gaseous SiH3(OSiMe3), name: (trimethylsiloxy)silane
functional: ωB97X-D3(BJ)
Si-H distance (center to ligand): 1.489 Å
Si-O distance (center to ligand): 1.631 Å
smallest H-Si-H angle (at the central atom): 108 degrees
largest H-Si-H angle (at the central atom): 109 degrees
smallest H-Si-O angle (at the central atom): 109 degrees
largest H-Si-O angle (at the central atom): 111 degrees

Ca-substituted polar orthorhombic Hf₀.₅Zr₀.₅O₂ with Ca on 6.25% of cation sites and 3.12% of the O sites vacant to compensate it, zero external stress, single Hf₁₅Zr₁₅Ca₂O₆₂ SQS cell, concerted ferroelectric switching via tetragonal geometry
functional: DFT-r2SCAN
remark: the same calculation in r2SCAN+rVV10 missed its lab check; the tetragonal structure is distorted; real films switch at far lower fields
intrinsic coercive field from the path's steepest slope (forward): 11.5 MV/cm
intrinsic coercive field from the path's steepest slope (backward): 8.0 MV/cm

Ge dangling bond back-bonded to three Ge atoms near the HfO₂/Ge(001) interface, 0.7 Å into the Ge from interface 2, the lower (001) face of Ge against HfO2, total charge 0, reaction: Ge• + H2 → Ge-H + H
functional: DFT-HSE06
remark: one path at one site in one model; the released atom ends up bonded, not free; an end point may not be fully relaxed; may include a change elsewhere in the stack; the path dips below its start; not checked against measurements
reaction energy (final less initial state): 0.19 eV

polar orthorhombic (Pca21) ZrO2 with Y on 6.25% of the cation sites, Ce on 3.12% of the cation sites and compensating vacancies on 1.56% of the O sites, stress-free, one quasi-random Zr29Y2CeO63 cell
functional: r²SCAN+rVV10
lattice constant a: 5.285 Å
lattice constant b: 5.089 Å
lattice constant c: 5.122 Å

gaseous InF(CH3)2
functional: ωB97M-V//r²SCAN+rVV10
remark: only r2SCAN+rVV10 has a lab check's verdict
dimerisation energy (per dimer, negative if bound): -2.04 eV

pair of neutral Mn and Ba atoms in vacuum, Mn → Ba (at rest), vs. E_lab, classical scattering on the repulsive part of V(r), lowest state found
functional: scalar-relativistic r²SCAN
remark: not checked against measurements
nuclear stopping cross section (at 140 eV): 246 eV Å²
nuclear stopping cross section (at 420 eV): 469 eV Å²
nuclear stopping cross section (at 1400 eV): 859 eV Å²
nuclear stopping cross section (at 4200 eV): 1360 eV Å²

rock salt AlN with Y on 25% of the cation sites, stress-free, one quasi-random Al36Y12N48 cell
functional: r²SCAN+rVV10
mean Bader charge of Al: 2.50 e
mean Bader charge of Y: 1.98 e
mean Bader charge of N: -2.37 e

a-Ga-Zn-O (cation ratio Ga:Zn = 1:5), O atom (bonded to 1 Ga and 2 Zn at 1.79 to 1.93 Å), melt-quench model no. 2, without defects
functional: r²SCAN with semicore states
remark: such values missed their lab check; a learned potential made the glass
quadrupole coupling C_Q of ¹⁷O: -3.61 MHz

4H-silicon carbide, Cu on the Si site, 4H polytype, charge -1, spin 1, on the hexagonal site of Si, about C3v symmetry, nucleus: Cu with 4 C at 2.00 to 2.03 Å, part of the defect and with the most spin
functional: DD-PBE0 on HSE06 geometries
remark: transition-metal guests' couplings missed their lab check; not fully relaxed; much of the isotropic part may be the PAW potential's error; the orbital term is left out, and may be large
isotropic ⁶³Cu hyperfine coupling a: -122 MHz

β-silicon nitride (space group P6₃/m, no. 176), Ir on the Si site, total magnetization (μB): 1 for q = 0, 2 for q = -1
functional: DFT-HSE06
remark: the spin is unsure; such values missed their lab check
emission width at 0 K (electron capture at charge 0): 0.54 eV
emission width at 0 K (hole capture at charge -1): 0.54 eV

[SiO₂(OH)₂]²⁻(aq) + C₄H₆O₆(aq) ⇌ [Si(C₄H₃O₆)(OH)₃]²⁻(aq) + H₂O, ligand, in any protonation state: L-tartrate
functional: r²SCAN-D4/SMD//B3LYP-D4 with no outer waters
remark: not checked against measurements, and ωB97M-V/SMD's mean absolute error on binding constants is 8.1 log units
log10 of the equilibrium constant at 25 °C: 30.6

iridium (space group Fm-3m, no. 225)
functional: DFT-r2SCAN
bulk modulus: 377 GPa
measured: Ir (fcc, Fm-3m): bulk modulus 373 GPa (298 K, from single-crystal elastic constants)

AlF on Rh(211)
functional: r²SCAN+rVV10//rev-vdW-DF2
remark: the same calculation in rev-vdW-DF2 missed its lab check on binding energies; the slab's lower magnetic state isn't used
harmonic free energy of adsorption at 10 Pa (200 °C): -3.31 eV
harmonic free energy of adsorption at 10 Pa (300 °C): -3.07 eV
harmonic free energy of adsorption at 10 Pa (400 °C): -2.84 eV

surface dissociation step Hf(NH₂)Cl₃* + * → Hf(NH)Cl₃* + H* on Hf/N-terminated HfN(100)
functional: rev-vdW-DF2
remark: this method missed its lab check; the program warned about an electronic state
activation barrier from the adsorbed reactant: 1.39 eV

chlorinated monoclinic HfO2(-111), with 2.3 terminal Cl and 6.9 bridging Cl per nm², one impact of a neutral 25 eV Ar atom, incident along the normal, aimed at a point 0.1 Å from the highest atom, which is Cl, on a line that passes 0.07 Å from Cl 2.1 Å above the top and 0.70 Å from Hf 0.2 Å below the top, slab at 0 K
functional: DFT-r2SCAN
remark: not checked against measurements; one trajectory, not a mean
lasting energy change (of the relaxed slab and whatever left it, at rest, over the untouched slab and the free projectile): 1.76 eV

Mo substituting for Ta in amorphous Ta₇₅Si₂₅, avg. over sites
functional: RPBE on r²SCAN geometries
remark: not checked against measurements; a learned potential made the glass
substitution energy (against bulk Mo and bulk Ta): -0.13 eV